r2SCAN run on amorphous In-Ga-Zn oxide (In:Ga:Zn = 1:1:2), In atom (neighbours O at 2.02, 2.05, 2.12 and 2.15 Å; nearest metal Zn at 3.14 Å; 3.97 Å from the defect) at an O vacancy with one H 2.2 Å away (charge 0; as H on metal; the missing O was bonded to 2 Ga and 1 Zn; the metals nearest to the vacant site are Ga at 1.9 Å, Zn at 2.5 Å, Ga at 2.7 Å, Zn at 3.1 Å and Zn at 3.2 Å) (remark: not checked against measurements; a learned potential made the glass; this method's Ga and In couplings were 30 to 70% too small in two measured radicals; the isotropic part lacks core polarization; this form is never the stable one in HSE06) finished: isotropic ¹¹⁵In hyperfine coupling = 49.8 MHz, principal ¹¹⁵In hyperfine value (smallest in size) = 48.0 MHz, principal ¹¹⁵In hyperfine value (middle in size) = 48.6 MHz, principal ¹¹⁵In hyperfine value (largest in size) = 52.7 MHz
HSE06 on r2SCAN geometries run on Si (Fd-3m), Pd on Si's site at the 30° Shockley partial, Burgers vector 1/6⟨112⟩, line along ⟨110⟩, glide plane (111), core structure: glide set, with its core atoms paired along the line, one defect per 15.4 Å of line (remark: not checked against measurements) finished: transition level above the bulk valence band (0/-1, in the bulk) = 0.87 eV
rev-vdW-DF2 run on Q³ α-cristobalite SiO2(101) surface (4.9 SiOH nm⁻²), band of the Ge-O stretch of OH bonded to Ge (mixed with the motion of the slab's own bonds; the lower in wavenumber of 2 such; one mode per cell) at the reacting site after the step Ge-O-H* + Hf(NMe2)4 → Ge-O-Hf(NMe2)3* + HNMe2 (earlier: GeCl4 binds at O-H and loses Cl as HCl, then H2O replaces the grafted group's Cl with OH, releasing HCl (three times)), supercell cross-section 1.6 nm² (remark: not checked against measurements; the product may have lower forms; less sure, as it couples to atoms that were held) finished: infrared intensity (per cell, field normal to the surface) = 0.9 km/mol
ωB97M-V/C-PCM//B3LYP-D4 run on oxidation of the Si-Si bond of SiH2F-SiH3 (Si cluster model) by H2O2(aq) with F⁻(aq), microsolvated by 3 additional waters, 1 M etchant with its components preassociated, oxidation via a stepwise route (remark: this method missed its lab check) finished: Gibbs energy of the reactant complex relative to the separated reactants (25 °C) = 16.4 kJ/mol, Gibbs energy of the intermediate relative to the separated reactants (adduct, 25 °C) = 8.9 kJ/mol, Gibbs energy of the second transition state relative to the separated reactants (Si-O forms, Si-Si breaks, O-O breaks and 2 H transfers, 25 °C) = 43.5 kJ/mol, Gibbs energy of the product complex relative to the separated reactants (25 °C) = -549.9 kJ/mol
rev-vdW-DF2 run on Rh(acac)(CO)2 adsorbed on the (211) surface of Rh precovered by B at 11.2 per nm², 1.78 nm² cell, acac: acetylacetonate (remark: the surface itself rearranges) finished: shortest bond from adsorbate Rh to surface B = 2.05 Å, shortest bond from adsorbate Rh to surface Rh = 2.68 Å, shortest bond from adsorbate C to surface Rh = 1.94 Å, longest C-C bond length within the adsorbate = 1.50 Å, Rh-O bond length within the adsorbate = 2.08 Å, longest C-O bond length within the adsorbate = 1.28 Å
PBEsol ΔSCF on r2SCAN+rVV10 geometries run on clean AlN(10-10), F atom (in F4Mo; bonded to Mo, and to Al of the surface; F-Mo 2.17 Å, F-surface Al 1.79 Å; one of 2 alike) of reacted MoF6 (split into F4Mo (on Al and N) and 2 × F (on Al)), adsorbed at an areal density of 1.08/nm² (remark: its lab check passed, but had no case like this; other products may be lower; less sure, as electrons probably drifted into a level that the hole pulls down) finished: core-level F 1s binding energy (from the vacuum level of the adsorbate-free surface, calibrated to one measured line) = 690.66 eV
PBEsol + harmonic transition-state theory on rescaled r2SCAN geometries and vibrations run on tantalum disilicide (#180), interstitial O (O_{i}) diffusion, along [001], the slowest diffusion direction (remark: not checked against measurements; reaching this path from the most stable site may cost more) finished: log10 of the diffusivity in m²/s (100 °C) = -14.9, log10 of the diffusivity in m²/s (400 °C) = -11.3, log10 of the diffusivity in m²/s (800 °C) = -9.6, activation energy of diffusion (Arrhenius slope at 400 °C) = 0.60 eV, log10 of the diffusion prefactor D0 in m²/s (400 °C) = -6.8
G0W0@r2SCAN + r2SCAN relaxation energies run on InAl3As4 (#215), Ir_{In}, alloy with an ordered atomic arrangement (remark: spin-orbit coupling matters here, and is left out; less sure for a partly filled d or f shell; not converged with the cell's size; not checked against measurements) finished: transition level above valence band (+2/+1) = 0.33 eV
rev-vdW-DF2 run on hydroxylated monoclinic ZrO2(001), with 7.5 bridging OH per nm², band of the symmetric Zr-O stretch of OH bonded to Hf and two Zr (one mode per cell) at the reacting site after the step O-H* + HfCl4 → O-HfCl3* + HCl, 1.1 nm² cell (remark: such values missed their lab check in r2SCAN+rVV10; the product may have lower forms; less sure, as it couples to atoms that were held) finished: harmonic wavenumber = 399 cm-1
r2SCAN + T-matrix and Boltzmann transport run on m-hafnium(IV) oxide, Ni_{Hf}, q = -2, S = 2/2, n_def = 1×10²⁰ cm⁻³, without phonon–carrier scattering, orientational average (remark: this method missed its lab check on dopants that give free carriers; the defect's scattering is probably a little low; leaves out scattering by the defect's spin or reorientation; the host's anharmonic force constants fit less well than usual) finished: lattice thermal conductivity at 300 K (free paths limited by boundaries to 20 nm) = 4.80 W/(m K), lattice thermal conductivity at 300 K (free paths limited by boundaries to 100 nm) = 7.21 W/(m K), lattice thermal conductivity at 300 K (free paths limited by boundaries to 1000 nm) = 9.91 W/(m K)
rev-vdW-DF2//r2SCAN+rVV10 run on six-coordinate site of α-AlF3(01-12), reaction Al* + 3 F* + 3 Hdmae(g) → Al vacancy + Al(dmae)3(g) + 3 HF(g) (dmae = 2-dimethylaminoethoxide) at a top Al atom (originally bonded to 6 F), 1.92 nm^2 surface supercell (remark: r2SCAN+rVV10 missed its lab check on which materials etch) finished: overall reaction energy per atom removed = 4.73 eV
r2SCAN run on HfZrO4 (Pc), Si on Hf's site next to Ta on Hf's site, polar orthorhombic phase, Hf and Zr in alternate (001) planes, charge +1, C1 symmetry, local vibrational mode: the 2nd highest of 3, mostly of atoms other than the defect's Si (remark: its lab check passed, but had no case like this) finished: isotope shift of the harmonic wavenumber (³⁰Si in place of ²⁸Si at the defect's Si) = -2.2 cm-1, isotope shift of the harmonic wavenumber (¹⁸O in place of ¹⁶O at an O 1.67 Å from the defect's Si) = -29.4 cm-1
HSE06 run on silicon carbodiimide nitride (#41), S_{N}, substitution at the 8b Wyckoff site, 1-fold coordinated by carbon, mean distance 1.21 Å, chemical potentials set to those of the pure elements (remark: not checked against measurements) finished: formation energy with Fermi level at valence band top (charge -2) = 10.67 eV
RPBE on r2SCAN geometries run on TiTaN2 (#141), Mn_{Ta}, alloy with an ordered atomic arrangement (remark: not checked against measurements) finished: solution energy (against bulk Mn and bulk Ta) = 1.16 eV
transition-state theory on rev-vdW-DF2 with r2SCAN+rVV10's prefactor run on single Zn adatom on uncoated GaAs(110) (remark: the same calculation in r2SCAN+rVV10 missed its lab check on barriers) finished: rate per path of hopping in the second easiest direction (25 °C) = 13000 s⁻¹, rate per path of hopping in the second easiest direction (100 °C) = 990000 s⁻¹, rate per path of hopping in the second easiest direction (250 °C) = 1.3e+08 s⁻¹, rate per path of hopping in the second easiest direction (400 °C) = 2e+09 s⁻¹
rev-vdW-DF2 run on bare Ir(111), band of the wag of CH2 bonded to C and Ir (mixed with the rock of CH3 bonded to C; 2 modes per cell) at the reacting site after the step ZnEt* → Zn* + Et* (earlier: ZnEt2 dissociates at its bond to Et), 1.0 nm² cell (remark: not checked against measurements; the product may have lower forms) finished: infrared intensity (per cell, field normal to the surface) = 4.4 km/mol
HSE06 on r2SCAN geometries run on amorphous In-Zn-O with In:Zn = 2:1, O atom (bonded to 3 In and 1 Zn; to 2 In and 2 Zn without the defect; 2.67 Å from the defect) at interstitial H (charge -1; as H on metal; nearest metals Zn at 1.6 Å, Zn at 2.2 Å, Zn at 2.7 Å, In at 2.8 Å and Zn at 3.0 Å) (remark: such values missed their lab check; a learned potential made the glass; usually not the lowest form at this charge; includes a lasting rearrangement of the glass) finished: quadrupole coupling C_Q of ¹⁷O = 3.01 MHz
r2SCAN run on Ti on Si's site near the interface of SiO2 on Si(001) (model 3), layer: amorphous SiO2, distance from interface 2: 1.6 Å, bonded atoms: 4 O (remark: one site in one model; shallow levels aren't counted) finished: stable charge across the gap of Si = 0.00 e
PBE0-D3(BJ)/SMD//B3LYP-D4 run on H3PO4-induced splitting of MoO2(OH)-OMoO2OH (MoO3 model cluster) at its Mo–O bond under aqueous conditions, 1 M etchant, 4 more waters treated explicitly, bond from the metal to the incoming group forms first (remark: this method missed its lab check; the metal has fewer neighbors than in many solids, so may react far more easily than its film; the metal may hold too few waters; ωB97M-V's barriers on metals are below measured ones; forms with a further bridge, which can be much lower, were left out) finished: Gibbs energy barrier at 25 °C (largest rise from the reactants or any minimum reached first) = 39.5 kJ/mol, log10 of the Eyring rate per bond in s⁻¹ (25 °C, 1 mol/L of etchant) = 5.9
rev-vdW-DF2//r2SCAN+rVV10 run on GaN(0001) with a mixed termination of 75% Ga–OH and 25% Ga–H2O, etch step *Ga + *OH + HCl(g) + H2O(g) → *Ga-Cl + H2O(g) + H2O(g) (HCl turning OH into H2O, with H2O as the proton's relay), 1.05 nm^2 surface supercell (remark: not checked against measurements; a barrierless path may exist; the polar slab has an unscreened field; the saddle may be that of another motion; the surface is metastable, as it has a lower form) finished: activation barrier (from an intermediate) = 0.61 eV, transition-state energy (relative to the separated reactants) = -0.90 eV, reverse barrier (from an intermediate) = 0.55 eV
ωB97X-D3(BJ) run on gaseous YPhCl2⁺, doublet, rearranged, cation of: dichloro(phenyl)yttrium finished: Hirshfeld charge on the Y atom = 0.81 e, Hirshfeld charge on each Cl atom = -0.23 e, Hirshfeld spin population on the Y atom = 0.02, Hirshfeld spin population on each Cl atom = 0.00
PBEsol on HSE06 geometries run on boron nitride (#216), N_{B}, charge -1, spin 1/2, about Cs symmetry, nucleus: N with 2 N at 1.43 Å, part of the defect, 1.9 Å from the atom with the most spin finished: isotropic ¹⁴N hyperfine coupling a = 280 MHz, axial ¹⁴N hyperfine coupling b (A∥ = a + 2b) = 17.6 MHz, quadrupole coupling eQVzz/h of ¹⁴N = -7.83 MHz, net spin on the atom (in its Voronoi cell) = 0.393 electrons
BEEF-vdW on rev-vdW-DF2 geometries run on bare Ni(111) substrate, ordered monolayer of the phosphonic acid C8H19O3P (R-PO(OH)2 → RPO3* + H2, R = octyl), areal density 3.85 nm⁻², 1-molecule supercell (remark: not checked against measurements) finished: reaction energy per molecule (from the uncoated surface and the gas, negative if favourable) = -0.41 eV, work function of the uncoated surface = 5.28 eV
r2SCAN run on amorphous In-Ga-Zn oxide (In:Ga:Zn = 1:1:4), O atom (bonded to 2 In, 1 Ga and 1 Zn; 3.68 Å from the defect) at interstitial H (charge -1; as a hydroxyl; nearest metals Ga at 2.4 Å, Ga at 2.6 Å, Ga at 2.6 Å, Zn at 2.7 Å and Zn at 2.8 Å) (remark: not checked against measurements; a learned potential made the glass; it may ionize in a larger cell; metals trap two of the electrons, and in HSE06 such forms are almost never as stable as charge +1; includes a lasting rearrangement of the glass; without the cell's charged background, about 0.2 eV higher per unit of positive charge; with the core hole its sign may differ) finished: initial-state O 1s binding-energy shift (relative to its element's mean in the defect-free film) = 0.00 eV, initial-state O 1s binding-energy shift (relative to the same atom without the defect) = -0.01 eV
HSE06 run on diamond (carbon), N_{C}-Ge_{C} associate, charge 0, spin 1/2, about Cs symmetry, nucleus: N with 2 C at 1.43 Å and 1 Ge at 1.73 Å, part of the defect, 2.02 Å from the atom with the most spin finished: net p spin on the atom (in its PAW sphere) = 0.125 electrons
CCSD(T)//ωB97X-D3(BJ) run on the gas-phase dissociative electron attachment e⁻ + TeCl(OSiMe3) → TeCl⁻ + OSiMe3 (remark: not checked against measurements) finished: thermochemical threshold energy at 0 K = 0.62 eV
rev-vdW-DF2 run on dissociation of adsorbed NH3 into adsorbed NH2 and H on Ru(10-15) at an EtCp precoverage of 1.8 nm⁻², cell cross-section 1.69 nm^2 (remark: this method missed its lab check on clean surfaces' barriers) finished: activation barrier from the adsorbed reactant = 0.85 eV, reverse activation barrier from the separately adsorbed products = 1.69 eV
r2SCAN + T-matrix run on bixbyite In2O3 (Ia-3), Se on O's site, neutral (remark: not checked against measurements) finished: lowest resonant phonon-scattering frequency (sharp or broad, from the scattering phase shifts) = 2.1 THz
CCSD(T)//ωB97X-D3(BJ) run on gaseous NbFCl4, name: tetrachlorofluoroniobium (remark: not checked against measurements) finished: vertical ionization energy = 11.46 eV, adiabatic ionization energy = 10.46 eV, vertical electron affinity = 2.48 eV, adiabatic electron affinity = 3.22 eV, anion vertical detachment energy = 3.47 eV
r2SCAN run on ZrO2:In (Pca2₁, 6.25% cation-site substitution, 1.56% of O sites vacant for charge balance), film orientation (001), -2% biaxial strain, single quasi-random Zr30In2O63 supercell, lowest unconstrained path located for switching 32 formula units (remark: not checked against measurements) finished: switching barrier = 29.1 meV per formula unit
PBEsol on r2SCAN geometries run on an extra Li atom in amorphous Ru37Ta37N26, relaxed from the largest voids, mean over sites (remark: not checked against measurements; a learned potential made the glass) finished: solution energy (against bulk Li) = -0.32 eV
LAK on r2SCAN geometries run on amorphous Ga-Zn oxide (Ga:Zn = 1:1), O atom (bonded to 2 Ga and 2 Zn at 1.90 to 2.14 Å), defect-free, quenched sample 7 (remark: such values missed their lab check; a learned potential made the glass) finished: quadrupole coupling C_Q of ¹⁷O = 2.49 MHz